Simulation summary

With DFT-PBEsol, we obtain for Sc2InN3 in C2/m, no. 12 a calculated smallest direct gap of 1.640 eV. With AM05, we obtain for B1 sodium iodide (+1% (111) biaxial strain) a calculated smallest direct gap of 3.569 eV. Experiment gives unstrained NaI (Fm-3m) a band gap of 5.8 eV.